- K₂CuPd₃F₁₂ in C2/m, No. 12: r2SCAN+U Bader partial charge averaged over K sites 0.93 e, Bader partial charge averaged over Cu sites 1.43 e, Bader partial charge averaged over Pd sites 1.52 e, Bader partial charge averaged over F sites -0.65 e
- Y₂Ga in Pnma, No. 62: r2SCAN Bader partial charge averaged over Y sites 1.28 e, Bader partial charge averaged over Ga sites -2.56 e
- Rb₃Ba₂NpSe₆ in C2/m, No. 12: r2SCAN+rVV10 Bader partial charge averaged over Rb sites 0.79 e, Bader partial charge averaged over Ba sites 1.43 e, Bader partial charge averaged over Np sites 1.92 e, Bader partial charge averaged over Se sites -1.19 e
- LiTiF₅ in C2/c, No. 15: r2SCAN Bader partial charge averaged over Li sites 0.92 e, Bader partial charge averaged over Ti sites 2.56 e, Bader partial charge averaged over F sites -0.70 e
- Hf₂ZrV₉ in R3̄m, No. 166: r2SCAN Bader partial charge averaged over Hf sites 1.02 e, Bader partial charge averaged over Zr sites 1.43 e, Bader partial charge averaged over V sites -0.39 e
- LiCmCl₄ in I4₁/a, No. 88: r2SCAN Bader partial charge averaged over Li sites 0.91 e, average Bader charge of Cm 2.11 e, Bader partial charge averaged over Cl sites -0.75 e
- La₆CuZn₅ in Immm, No. 71: r2SCAN Bader partial charge averaged over La sites 1.13 e, Bader partial charge averaged over Cu sites -1.27 e, Bader partial charge averaged over Zn sites -1.10 e
- Mn3Fe2 in P4132: r2SCAN Bader partial charge averaged over Mn sites 0.25 e, Bader partial charge averaged over Fe sites -0.38 e
- Pd₂Au₃In in Fddd, No. 70: r2SCAN Bader partial charge averaged over Pd sites -0.14 e, Bader partial charge averaged over Au sites -0.20 e, Bader partial charge averaged over In sites 0.90 e
- RbAl(SeO₄)₂ in P3̄m1, No. 164: r2SCAN Bader partial charge averaged over Rb sites 0.91 e, Bader partial charge averaged over Al sites 2.64 e, Bader partial charge averaged over Se sites 3.12 e, Bader partial charge averaged over O sites -1.22 e
- PdPt₇Bi₂P₂ in I4/mmm, No. 139: r2SCAN Bader partial charge averaged over Pd sites 0.18 e, Bader partial charge averaged over Pt sites -0.32 e, Bader partial charge averaged over Bi sites 0.68 e, Bader partial charge averaged over P sites 0.37 e
- YMgCuGa in F4̄3m, No. 216: r2SCAN Bader partial charge averaged over Y sites 1.49 e, Bader partial charge averaged over Mg sites 1.53 e, Bader partial charge averaged over Cu sites -1.32 e, Bader partial charge averaged over Ga sites -1.70 e
- TiRhGe in Ima2, No. 46: r2SCAN Bader partial charge averaged over Ti sites 1.45 e, Bader partial charge averaged over Rh sites -0.88 e, Bader partial charge averaged over Ge sites -0.57 e
- CaCoPt₂Si₂ in Cmmm, No. 65: r2SCAN Bader partial charge averaged over Ca sites 1.44 e, Bader partial charge averaged over Co sites -0.42 e, Bader partial charge averaged over Pt sites -1.18 e, Bader partial charge averaged over Si sites 0.67 e
- Ca₂Al(OH)₆I·2H₂O in P1, No. 1: r2SCAN+rVV10 Bader partial charge averaged over Ca sites 1.63 e, Bader partial charge averaged over Al sites 2.60 e, Bader partial charge averaged over O sites -1.36 e, Bader partial charge averaged over H sites 0.57 e, Bader partial charge averaged over I sites -0.66 e
- GaCrTe₃ in Pnma, No. 62: r2SCAN+rVV10 Bader partial charge averaged over Ga sites 0.68 e, Bader partial charge averaged over Cr sites 1.04 e, Bader partial charge averaged over Te sites -0.57 e
- RuRhAl₂ in Fm3̄m, No. 225: r2SCAN Bader partial charge averaged over Ru sites -2.10 e, Bader partial charge averaged over Rh sites -2.08 e, Bader partial charge averaged over Al sites 2.09 e
- RbEuGeS₄ in P2₁, No. 4: r2SCAN+rVV10 Bader partial charge averaged over Rb sites 0.84 e, Bader partial charge averaged over Eu sites 1.79 e, Bader partial charge averaged over Ge sites 1.40 e, Bader partial charge averaged over S sites -1.01 e
- YSeCl in Pmmn, No. 59: r2SCAN+rVV10 Bader partial charge averaged over Y sites 2.05 e, Bader partial charge averaged over Se sites -1.30 e, Bader partial charge averaged over Cl sites -0.75 e
- KHgAsO₄ in I4̄, No. 82: r2SCAN Bader partial charge averaged over K sites 0.88 e, Bader partial charge averaged over Hg sites 1.12 e, Bader partial charge averaged over As sites 2.78 e, Bader partial charge averaged over O sites -1.20 e
- LiIn(CN₂)₂ in Pbcn, No. 60: r2SCAN Bader partial charge averaged over Li sites 0.92 e, Bader partial charge averaged over In sites 1.90 e, Bader partial charge averaged over C sites 1.79 e, Bader partial charge averaged over N sites -1.60 e
- RbKSiSe3 in C2/m: r2SCAN+rVV10 Bader partial charge averaged over Rb sites 0.82 e, Bader partial charge averaged over K sites 0.82 e, Bader partial charge averaged over Si sites 2.23 e, Bader partial charge averaged over Se sites -1.29 e
- Nb₃MoTe₈ in Pm, No. 6: r2SCAN+rVV10 Bader partial charge averaged over Nb sites 1.20 e, Bader partial charge averaged over Mo sites 0.68 e, Bader partial charge averaged over Te sites -0.53 e
- Ca₂AgIn in Pmma, No. 51: r2SCAN Bader partial charge averaged over Ca sites 1.32 e, Bader partial charge averaged over Ag sites -1.35 e, Bader partial charge averaged over In sites -1.29 e
- ScCr₂S₄ in Imma, No. 74: r2SCAN Bader partial charge averaged over Sc sites 1.84 e, Bader partial charge averaged over Cr sites 1.34 e, Bader partial charge averaged over S sites -1.13 e
- K₂Na₃GaBr₆ in C2/m, No. 12: r2SCAN+rVV10 Bader partial charge averaged over K sites 0.83 e, Bader partial charge averaged over Na sites 0.88 e, Bader partial charge averaged over Ga sites 0.66 e, Bader partial charge averaged over Br sites -0.82 e
- CsAsP2O8 in P-3: r2SCAN Bader partial charge averaged over Cs sites 0.92 e, Bader partial charge averaged over As sites 3.06 e, Bader partial charge averaged over P sites 3.88 e, Bader partial charge averaged over O sites -1.47 e
- CuPO₃ in C2/m, No. 12: r2SCAN Bader partial charge averaged over Cu sites 0.74 e, Bader partial charge averaged over P sites 3.81 e, Bader partial charge averaged over O sites -1.52 e
- V5Si3N in P63/mcm: r2SCAN Bader partial charge averaged over V sites 1.02 e, Bader partial charge averaged over Si sites -1.18 e, Bader partial charge averaged over N sites -1.58 e
- MgCo₅Al₄ in P4/mmm, No. 123: r2SCAN Bader partial charge averaged over Mg sites 1.56 e, Bader partial charge averaged over Co sites -1.91 e, Bader partial charge averaged over Al sites 2.00 e
- Zr₆TiIn₅ in P2/m, No. 10: r2SCAN Bader partial charge averaged over Zr sites 0.77 e, Bader partial charge averaged over Ti sites 0.49 e, Bader partial charge averaged over In sites -1.02 e
- Zn₂InGa₆ in P4/mmm, No. 123: r2SCAN Bader partial charge averaged over Zn sites -0.08 e, Bader partial charge averaged over In sites 0.28 e, Bader partial charge averaged over Ga sites -0.02 e